Simulation summary

Task: estimate the r²SCAN result for Hg3PdGa2Al3 (P-62m) (remark: doubtful).
Answer: density of states within about 0.2 eV of the Fermi level 0.368 states/eV per atom

Q: What does GGA-PBEsol give for InB3NP3 (Pm) (pressure: 9 GPa)?
A: The density of states within about 0.2 eV of the Fermi level is 0.202 states/eV per atom.

Q: What does SCAN give for In2B2P3As (P3m1)?
A: The density of states within about 0.2 eV of the Fermi level is 0.277 states/eV per atom.

Q: What does LAK give for ZrAuAl (Imma) (remark: doubtful: the average over energy may be far from the value at the Fermi level itself, and can even change the other way)?
A: The density of states within about 0.2 eV of the Fermi level is 1.013 states/eV per atom.

Task: estimate the GGA-PBEsol result for Mn2NiIn3 (P4/mmm) (biaxial ε∥ = +1%, (110) plane).
Answer: density of states within about 0.2 eV of the Fermi level 0.641 states/eV per atom, spin polarisation near the Fermi level -20.16 %, largest spin moment on one atom 3.149 μB, energy relative to the unstrained cell 1.405 meV/atom and mean in-plane stress, positive in tension 1.631 GPa

Task: estimate the LDA result for YCu4Ga (Cmmm).
Answer: density of states within about 0.2 eV of the Fermi level 0.475 states/eV per atom

Q: What does LAK give for TaPtSi (P-62m)?
A: The density of states within about 0.2 eV of the Fermi level is 0.499 states/eV per atom.

Q: What does LDA give for Mg4PdAu2 (R-3m)?
A: The density of states within about 0.2 eV of the Fermi level is 0.322 states/eV per atom.

Task: estimate the GGA-PBEsol result for YLuAu6 (Pmm2).
Answer: density of states within about 0.2 eV of the Fermi level 0.327 states/eV per atom

Task: estimate the r²SCAN result for NpCuPO (P4/nmm) (+2.4% uniaxial strain along [001]).
Answer: density of states within about 0.2 eV of the Fermi level 0.943 states/eV per atom, spin polarisation near the Fermi level 87.97 %, largest spin moment on one atom 2.866 μB, energy relative to the unstrained cell 3.344 meV/atom and uniaxial stress, positive in tension 2.831 GPa

Q: What does r²SCAN give for TiIrCuIn (F-43m)?
A: The density of states within about 0.2 eV of the Fermi level is 0.792 states/eV per atom, the mean Fermi velocity is 3.122 10⁵ m/s, the shear modulus (Hill average) is 36.28 GPa, the Young's modulus (Hill average) is 101.9 GPa, the elastic constant C11 is 194.8 GPa and the elastic constant C12 is 168.5 GPa.

Task: estimate the LDA result for Sc4Sb2AsP (P-3m1).
Answer: density of states within about 0.2 eV of the Fermi level 0.294 states/eV per atom

Task: estimate the LAK result for Al5P4As (R-3m).
Answer: density of states within about 0.2 eV of the Fermi level 0.229 states/eV per atom

Task: estimate the optB86b-vdW+SOC result for CaLaFe4Ge4 (P4/mmm).
Answer: density of states within about 0.2 eV of the Fermi level 0.939 states/eV per atom, largest spin moment on one atom 0.483 μB and largest orbital moment on one atom, in size 0.013 μB

Q: What does MS-B86bl give for Np (Im-3m)?
A: The density of states within about 0.2 eV of the Fermi level is 3.139 states/eV per atom and the mean Fermi velocity is 3.110 10⁵ m/s.

Q: What does r2SCAN-L give for B4N2PSb (Cm) (-3% biaxial strain in the (100) plane)?
A: The density of states within about 0.2 eV of the Fermi level is 0.100 states/eV per atom.

Task: estimate the optB88-vdW result for Ni2Ge (P-62m) (biaxial ε∥ = +2%, (0001) plane).
Answer: density of states within about 0.2 eV of the Fermi level 0.463 states/eV per atom

Q: What does HSE give for Ni2Te (Cmcm) (keeping the Ni2Se lattice)?
A: The density of states within about 0.2 eV of the Fermi level is 0.543 states/eV per atom.

Q: What does r²SCAN give for Rh3Co4Ru (Cm)?
A: The density of states within about 0.2 eV of the Fermi level is 0.913 states/eV per atom, the spin polarisation near the Fermi level is -35.17 % and the largest spin moment on one atom is 2.219 μB.

Q: What does vdW-DF-C09 give for CoCuBi3 (P63mc) (keeping the CoCuSn3 lattice)?
A: The density of states within about 0.2 eV of the Fermi level is 0.610 states/eV per atom.

Q: What does r²SCAN give for In2CoNiSn2 (R3m) (biaxial ε∥ = +0.8%, (11-20) plane)?
A: The density of states within about 0.2 eV of the Fermi level is 0.552 states/eV per atom, the energy relative to the unstrained cell is 1.155 meV/atom and the mean in-plane stress, positive in tension is 1.268 GPa.

Task: estimate the r²SCAN result for Pd3Al5 (Pmmm).
Answer: density of states within about 0.2 eV of the Fermi level 0.238 states/eV per atom

Task: estimate the r²SCAN result for TaCu8 (I4/mmm).
Answer: density of states within about 0.2 eV of the Fermi level 0.358 states/eV per atom

Q: What does r²SCAN give for SrMgAg5 (I-4m2)?
A: The density of states within about 0.2 eV of the Fermi level is 0.368 states/eV per atom.